Computed values

crystal & symmetry & functional & result \\
\hline
ordered Rb$_{0.5}$K$_{1.5}$MoO$_{4}$ & P$\bar{3}$m1, trigonal & r2SCAN shifted to the HSE06 gap & refractive index at 589 nm (across c) 1.74; refractive index at 589 nm (along c) 1.77 \\
La$_{2}$RuRh$_{3}$Ge$_{4}$ & P$\bar{4}$m2, tetragonal & r2SCAN & formation energy -0.92 eV per atom \\
BaCaFeF$_{7}$ & P2/c, monoclinic & r2SCAN+U & distance to the next conduction band of its spin 0.00 eV; hole mass 16 m_e; hole density of states mass 13 m_e; effective density of valence states at 300 K 1.1e+21 per cm³; distance to the next valence band of its spin 0.00 eV \\
Sc$_{3}$SiC & P4/mbm, tetragonal & r2SCAN & formation energy -0.78 eV per atom \\
Tb2Pt7In16 & Cmmm & r2SCAN & volume 21.7 Å³ per atom \\
InPO4·2H2O & P21/c & r2SCAN & mean electron effective mass 0.51 electron masses \\
Na$_{5}$NiO$_{2}$(CO$_{3}$) & Pmm2, orthorhombic & r2SCAN + SOC & orbital moments (spins along a, Ni) 0.046 μB; orbital moments (spins along c, Ni) 0.059 μB \\
ScGaS$_{3}$ & Pnma, orthorhombic & HSE06 & calculated band gap 3.03 eV \\
Sc2MoRh9 & P4/mmm & r2SCAN & mean Bader charge (Sc) 1.60 e; mean Bader charge (Mo) 1.07 e; mean Bader charge (Rh) -0.47 e \\
Ac(OH)$_{2}$Br & P2$_{1}$/m, monoclinic & r2SCAN shifted to the HSE06 gap & onset of direct absorption at 1 per μm 5.81 eV; calculated onset above band gap 0.04 eV; onset of direct absorption at 10 per μm 6.67 eV; direct absorption at 589 nm 0.00 per μm; efficiency of an ideal solar cell 0.5 μm thick by direct absorption 0.0 % \\
beta-Al2Te3 & P21/c & r2SCAN+rVV10 & hole density of states mass 3.0 m_e; effective density of valence states at 300 K 1.3e+20 per cm³; distance to the next valence band 0.00 eV \\
C10H16MnO9S & P21 & r2SCAN+rVV10 & energy above hull 142 meV/atom; cohesive energy 4.64 eV/atom; density 1.83 g/cm³ \\
K2RbSb3Sn & Cm & r2SCAN+rVV10 & sunlight absorbed by an opaque piece 68 %; daylight through a 10 nm film 42 %; width of hyperbolic range 0.00 eV; mean interband ε2 from 800 to 2500 nm 1.5 \\
Ir$_{4}$Si$_{5}$ & P$\bar{4}$c2, tetragonal & r2SCAN & nearest neighbours (Ir–Si) 2.34 Å \\
Li$_{3}$Hg$_{2}$SbO$_{6}$ & C2/m, monoclinic & r2SCAN & electron mass (along b) 0.27 m_e; electron mass (at 6° from a) 0.33 m_e; electron mass (at 6° from the normal to the ab plane) 0.47 m_e \\
Y$_{2}$TiRh$_{4}$P$_{3}$ & P$\bar{4}$m2, tetragonal & r2SCAN & wavelength (dip in reflectance) 660 nm; reflectance (dip in reflectance) 43 % \\
Ba$_{3}$La$_{3}$MgTe$_{8}$ & R$\bar{3}$m, rhombohedral & r2SCAN+rVV10 & absorption of a small sphere in water (400 to 700 nm) 3.4 μm²/μm³; absorption of a small sphere in water (700 to 1350 nm) 1.7 μm²/μm³ \\
Mn2P5O16 & P2/c & r2SCAN+U & volume 13.3 Å³ per atom \\
Ni$_{3}$SiB & C2/m, monoclinic & r2SCAN & nearest neighbours (B–B) 1.81 Å; nearest neighbours (Ni–B) 2.01 Å; nearest neighbours (Ni–Si) 2.23 Å \\
ZrZn$_{2}$In & P4/mmm, tetragonal & r2SCAN & unscreened plasma energy of free electrons 4.76 eV; least unscreened plasma energy over polarisations 4.63 eV; lowest plasmon 13.77 eV; sunlight absorbed by an opaque piece 48 %; daylight through a 10 nm film 23 %; width of hyperbolic range 0.00 eV \\
Cs$_{2}$I$_{3}$O$_{8}$(IO$_{3}$) & P6$_{3}$, hexagonal & r2SCAN shifted to the HSE06 gap & refractive index at 589 nm (across c) 2.04; refractive index at 589 nm (along c) 1.94 \\
YTiP & P4/nmm, tetragonal & r2SCAN & net magnetic moment 0.18 μB per atom \\
Na$_{3}$AgNp$_{3}$S$_{8}$ & R$\bar{3}$m, rhombohedral & r2SCAN & volume 23.9 Å³ per atom \\
YPd$_{8}$Ag$_{2}$ & C2/m, monoclinic & r2SCAN & width of hyperbolic range 0.00 eV; mean interband ε2 from 800 to 2500 nm 39 \\